First-principles data

- N dangling bond (backed by three Ga) near the interface of SiO2 on the polar faces of Al0.25Ga0.75N, 0.9 Å into the Al0.25Ga0.75N from interface 2, the N face, (000-1), of Al0.25Ga0.75N against SiO2, total charge 0, reaction: N-H → bare N + H on a nearby anion: r2SCAN + harmonic transition-state theory (remark: one path at one site in one model; only H's modes are counted; no tunnelling; not checked against measurements) kinetic isotope effect on the forward rate, hydrogen over deuterium (at 125 °C) 4.0, kinetic isotope effect on the forward rate, hydrogen over deuterium (at 400 °C) 2.4, kinetic isotope effect on the reverse rate, hydrogen over deuterium (at 125 °C) 4.0, kinetic isotope effect on the reverse rate, hydrogen over deuterium (at 400 °C) 2.4
- Cl adlayer on the Al-terminated Ni2Al3(10-11) surface, 1.21 nm² of surface per periodic cell: rev-vdW-DF2 (remark: the surface itself rearranges; at best metastable in rev-vdW-DF2; may be far too high, as forms that rebuild the surface were set aside) work function (12.4 per nm²) 5.53 eV, mean Bader charge per adsorbate (12.4 per nm²) -0.82 e
- α-cristobalite SiO2(101) slab bearing 4.9 single silanols (≡Si-OH) per square nanometer of surface, band of the wag of CH2 bonded to C and N (mixed with the twist of CH2 bonded to C and N; 2 modes per cell) at the reacting site after the step O-SiMe3* + SiH2(NEt2)2 → O-SiH2(NEt2)* + SiMe3(NEt2) (earlier: SiMe3(NMe2) binds at O-H and loses NMe2 as HNMe2), cell covering 1.6 square nanometres: r2SCAN+rVV10 (remark: such values missed their lab check in r2SCAN+rVV10; the product may have lower forms) harmonic wavenumber of the band's lowest mode 1363 cm-1, harmonic wavenumber of the band's highest mode 1374 cm-1
- zinc-blende InP (space group No. 216), complex formed by P on the In site and an In vacancy defect, charge -1, Cs symmetry, atom: the defect's P, with 4 P as neighbours: DFT (r2SCAN) (remark: further local modes may be missing) on-site force constant (stiffest axis, with all other atoms held) 12.9 eV/Å², on-site force constant (middle axis, with all other atoms held) 10.8 eV/Å², on-site force constant (softest axis, with all other atoms held) 10.8 eV/Å²
- glassy phosphosilicate network of composition Si32P4O74 with 0.125 P atoms per Si, reaction P-O + CH3OH → P-OCH3 + H-O of one molecule with one P-O bond, local environment of one typical 1.56 Å bond: 4 O around the attacked P, 1 P and 1 Si around the departing O, with a 144° bond angle at the latter: PBE0-D3(BJ) on r2SCAN+rVV10 geometries (remark: the glass is a bond-switching model; the highest of 2 saddles; the H passes by way of another atom; a higher saddle may lie on the way) calculated gap of the cell at Γ (at the transition state) 7.27 eV
- polar o-phase (Pca21) Hf0.5Zr0.5O2 (010) film with 6 layers of metal ions and vacuum on both sides, polar c axis, alternating Hf/Zr planes, 2 × (O → 2 F) per 27 Å² surface cell on each side: LDA on r2SCAN+rVV10 geometries (remark: not checked against measurements; the bare film is only metastable; it may have no barrier to the lower form; only metastable) energy change from the bare film (per O replaced by 2 F, taking up HF and giving off H2O, negative if favorable) -2.609 eV
- H-saturated Si(100)-2×1 (two H per dimer, one on each Si), reaction Si-H* + Al(acac)3 → Si-Al(acac)2* + Hacac (ligand exchange on a hydrogen-ended surface), calculated in a cell of 1.18 square nanometers: HSE06-D3(BJ)//r2SCAN+rVV10 (remark: not checked against measurements; includes a rearrangement after desorption) desorption energy of the gaseous product -0.26 eV
- amorphous In-Ga-O with In:Ga = 1:2, O atom (bonded to 1 In and 2 Ga at 1.84 to 2.12 Å) (the higher in coupling of 2 such), melt-quench model no. 4, without defects: r2SCAN with semicore states (remark: such values missed their lab check; a learned potential made the glass; the sign means little, as η is near 1) quadrupole coupling C_Q of ¹⁷O 4.83 MHz
- the reaction RuF5* → RuF4* + F* on Ru/Si-terminated CsCl-type RuSi(110) precovered with 14.4 Si per nm², 0.97 nm² cell: harmonic transition-state theory on RPBE//rev-vdW-DF2 (remark: no saddle was found on the path; may be too fast, as any rise to the separated fragments isn't counted; further bonds break past the saddle) log10 of the reaction probability per collision from the gas (300 °C) 0.0
- Ru at the Σ3(112)[1-10] symmetric tilt GB in fcc Rh, substitutional (Rh replaced), solute loading 1.41 atoms per nm²: r2SCAN + Landauer transport (remark: this method missed its lab check on pure metals' clean boundaries; the solute hardly binds there; the solute's site lies off the boundary plane; may not be converged) specific resistance added to the clean boundary's 0.013 fΩ m², specific resistance 0.380 fΩ m², mean electron reflection probability 46.8 %, Landauer conductance per area 1.231 ×10¹⁵ S/m²
- C (space group No. 227), cleavage along a (111) plane decorated with H interstitials, H areal density 9.12 nm⁻², i.e. 1 per 2 in-plane primitive cells, uncharged cell, interlayer spacing 1.54 Å at the cut: DFT (r2SCAN) (remark: the guests' form in the crystal is probably only metastable) traction (at a rigid opening of 2.2 Å) 2.07 GPa
- pristine W(110), Cl atom (in ClOW; bonded to W, and to W of the surface) of reacted WOCl4 (split into ClOW (on W) and 3 × Cl (on W)), coverage 0.88 × 10¹⁴ cm⁻²: r2SCAN ΔSCF on r2SCAN+rVV10 geometries (remark: its lab check passed, but had no case like this; other products may be lower) core-level Cl 2p3/2 binding energy (from the Fermi level, calibrated to one measured line) 199.00 eV
- amorphous InGaZnO4 with 6.9 OH per nm², gain peak (mostly the Si-H stretch of SiH2 bonded to two O; the lower in wavenumber of 2 such) in the infrared difference spectrum (after less before, reacting groups only, field normal to the surface, 20 cm-1 line width) of the step O-H* + O-SiH2(NEt2)* → (O)2SiH2* + HNEt2 (earlier: SiH2(NEt2)2 binds at O-H and loses NEt2 as HNEt2), 1.2 nm² cell: r2SCAN+rVV10 (remark: not checked against measurements; one small patch, and a learned potential made the glass; the product may have lower forms) infrared intensity gained (per cell, as that of one line of the same height) 9.3 km/mol
- polar o-phase (Pca21) ZrO2 (100) film with 6 layers of metal ions and vacuum on both sides, polar along c, bare 1×2 cell, Sn-doped (1 Sn for Zr per 51 Å² cell), dopants at the outermost cation layer: one-shot HSE06 on r2SCAN+rVV10 orbitals and geometries (remark: not checked against measurements; the doped film is only metastable) solution energy (taking up rutile SnO2 and giving off monoclinic ZrO2) -0.028 eV per Sn
- SiBrN(CH3)2 adsorbed on Si/Ti-terminated C54-TiSi2(131) (axes a < b < c): rev-vdW-DF2 (remark: a pose with a barely broken bond is lower; some starts fell apart, so it may be short-lived) net Bader charge on the adsorbate -0.54 e, work function change on adsorption (one adsorbate per 1.11 nm²) -0.43 eV, highest harmonic wavenumber of the adsorbate 3040 cm-1
- Mo substituting for Ir at the Σ3 (111)[1-10] symmetric tilt grain boundary in CsCl-type IrAl, one solute atom per 0.62 nm²: DFT (r2SCAN) (remark: not checked against measurements) segregation energy from a substitutional site in bulk IrAl (negative if bound) (most stable site) 0.85 eV
- rs-ZnO doped with 4.17 cat.% Na and compensated by V_O on 2.08% of the O sites, cell and ions relaxed to zero stress, single Zn46Na2O47 SQS cell: DFT (LDA) (remark: the same calculation in r2SCAN+rVV10 missed its lab check) energy relative to the wurtzite phase 165.6 meV per formula unit
- near-interface N_O in an a-Al2O3/a-InGaZn4O7 stack, a-Al2O3 side, 0.0 Å from interface 1, local coordination 2 Al + 2 Zn: hybrid DFT (HSE06) (remark: one site in one model) net spin moment (charge state +3) 0.00 μB, length of the N atom's shortest bond, to O (charge state +3) 1.219 Å, intrinsic atomic orbital (IAO) charge of the N atom (charge state +3) -0.19 e
- reaction Al(N(CH3)2)2* → Al(N(CH3)2)* + N(CH3)2* on Al/Rh-terminated RhAl(110) precovered with 11.9 Al per nm², 1.01 nm² of surface per periodic cell: harmonic transition-state theory on rev-vdW-DF2 (remark: this method missed its lab check on clean surfaces' barriers) log10 of the forward rate constant in s⁻¹ (200 °C) 4.8, log10 of the forward rate constant in s⁻¹ (300 °C) 6.2, log10 of the forward rate constant in s⁻¹ (400 °C) 7.2, log10 of the backward rate constant in s⁻¹ (300 °C, per site at unit coverages) 4.0
- the aqueous oxidation of the Si-Si bond of SiH2-SiH2 in the ring SiH2(SiH2)4 (a cluster model of amorphous silicon) by H2O2, 3 further explicit waters, etchant at 1 mol/L, multistep oxidation: PBE0-D3(BJ)/SMD//B3LYP-D4 (remark: this method missed its lab check) Gibbs energy barrier at 25 °C (largest rise from the reactants or any minimum reached first) 117.3 kJ/mol, log10 of the Eyring rate per bond in s⁻¹ (25 °C, 1 mol/L of etchant) -7.8
- ZrO2:(La,F) in the polar Pca2₁ phase, 6.25% cation-site La and 3.12% anion-site F, no applied stress, one quasirandom Zr30La2O62F2 supercell, single-domain homogeneous reversal, Pbcm-mediated, O crossing from one side of the cation planes to the other: r2SCAN+rVV10 volume per cation site (at the transition state) 34.01 Å³, calculated band gap (at the transition state) 4.41 eV
- aqueous conversion of [Cr(NH3)(H2O)5]²⁺ (octahedral, quintet) to [Cr(NH3)(H2O)3]²⁺ (square planar, quintet), H₂O(l) used to balance the equation: LC-ωPBE-D3(BJ)/SMD//B3LYP-D4 with no outer waters (remark: not checked against measurements) standard Gibbs energy change at 25 °C 7.4 kJ/mol
- monoclinic Ga2O3, complex formed by a substitutional Fe impurity at the Ga site and a substitutional Zn impurity at the Ga site, q = -1, S = 5/2, 4-fold and 6-fold coordinated Ga sites with mean O–Ga distances of 1.84 and 2.00 Å, approximate C1 symmetry: hybrid DFT (HSE06) net spin on all the Fe atoms 4.29 electrons, net spin on all the Ga atoms 0.03 electrons, net spin on all the O atoms 0.68 electrons, net spin on all the Zn atoms 0.01 electrons
- amorphous In-Ga-O with In:Ga = 2:1, O atom (of a hydroxyl; neighbours In at 2.17 Å (which has 6 O), In at 2.20 Å (6 O), In at 2.44 Å (6 O); H at 1.020 Å; 1.02 Å from the defect) at interstitial H (charge +1; as a hydroxyl; nearest metals In at 2.5 Å, In at 2.6 Å, In at 2.8 Å, Ga at 2.8 Å and In at 3.1 Å): LAK ΔSCF on r2SCAN geometries (remark: a learned potential made the glass; without the cell's charged background, about 0.2 eV higher per unit of positive charge) core-level O 1s binding-energy shift (relative to its element's mean in the defect-free film) 1.33 eV
- electron-impact ion-pair formation from gas-phase ScCl2(NiPr2) giving rearranged ScCl(NiPr2)⁺ and Cl⁻: ωB97M-V//ωB97X-D3(BJ) (remark: not checked against measurements) thermochemical threshold energy at 0 K 7.40 eV
- bare m-HfO2(-111) surface, F atom (bonded to 2 Hf of the surface; F-surface Hf 2.04 to 2.53 Å) of the adsorbed product of the step WF5* → WF4* + F* (earlier: WF6 dissociates at its bond to F), coverage 0.76 × 10¹⁴ cm⁻²: HSE06 ΔSCF on r2SCAN+rVV10 geometries (remark: not checked against measurements; the product may have lower forms) core-level F 1s binding-energy shift (relative to F bonded to W in gaseous WF6) -4.27 eV
- pristine Ru(0001), surface Ru atom (bonded to 9 Ru, and to Al of the adsorbate; level with the adsorbate-free surface's top heavy atom; one of 3 alike) beside the adsorbed product of the step AlMe2* → AlMe* + Me* (earlier: AlMe3 monomer dissociates at its bond to Me), coverage 0.99 × 10¹⁴ cm⁻²: r2SCAN on r2SCAN+rVV10 geometries (remark: one Me had left the Al atom beforehand, which the equation doesn't show; the product may have lower forms) Bader charge of Ru (ground state) -0.44 e, Bader charge of Ru (with the core hole, counting its charge) -0.66 e, range of the initial-state Ru 3d5/2 shifts over the like atoms (highest less lowest) 0.07 eV
- solid Mg(C5Me5)(C2H12B2N)(thf) (C2H12B2N has SMILES [BH3-][N+]([BH3-])(C)C), molecular crystal, space group P21/c, 4 formula units per primitive cell: rev-vdW-DF2 mean Mg-O bond length 2.086 Å, mean Mg-C bond length 2.407 Å, mean Mg-B bond length 2.507 Å, shortest intermolecular C-H contact 2.59 Å, shortest intermolecular C-B contact 3.36 Å, shortest intermolecular B-H contact 2.95 Å
- monoclinic ZrO2 (space group No. 14), substitutional Pd impurity at the Zr site, q = +1, S = 1/2, approximately C1 symmetry: PBEsol on HSE06 geometries (remark: a lower, rearranged state exists) net spin on all the O atoms 0.86 electrons, net spin on all the Pd atoms 0.16 electrons, net spin on all the Zr atoms -0.02 electrons
- Si-H bond oxidation by HO2⁻ in water (Si cluster model Si(SiH3)3-H), 1 extra explicit H2O, 1 M etchant, multistep oxidation: ωB97M-V/SMD//B3LYP-D4 (remark: this method missed its lab check; the change with temperature is unreliable; probably too high, as this functional overestimates saddles with a long O-O bond; with so few waters the barrier may be far off) Gibbs energy barrier at 80 °C (largest rise from the reactants or any minimum reached first) 94.2 kJ/mol, log10 of the Eyring rate per bond in s⁻¹ (80 °C, 1 mol/L of etchant) -1.1
- the reaction Hf(CH3O)(MeCp)2(CH3)(g) + 1/2 Si2Cl6(g) → HfSi(s) + 2 cyclo[C(CH2)CHCHCHCH](g) + CO(g) + 1/2 H2(g) + CH4(g) + 3 HCl(g): r2SCAN+rVV10//rev-vdW-DF2 (remark: this method missed its lab check, putting depositions too far uphill) electronic reaction energy 8.47 eV, reaction free energy with each gas at 1 bar (200 °C) 3.80 eV, reaction free energy with each gas at 1 bar (300 °C) 2.96 eV, reaction free energy with each gas at 1 bar (400 °C) 2.13 eV
- alpha-Al2O3 (space group No. 167), substitutional Sc impurity at the Al site, μ_tot(q = 0) = 0 μB, μ_tot(q = -1) = 1 μB: hybrid DFT (HSE06) (remark: such values missed their lab check) relaxation energy (charge 0, from the geometry of charge -1) 1.14 eV, Huang Rhys factor (charge 0, from the geometry of charge -1) 13, effective phonon energy (charge 0, along the 0/-1 configuration coordinate) 76 meV, effective phonon energy (charge -1, along the 0/-1 configuration coordinate) 74 meV, emission width at 0 K (hole capture at charge -1) 0.74 eV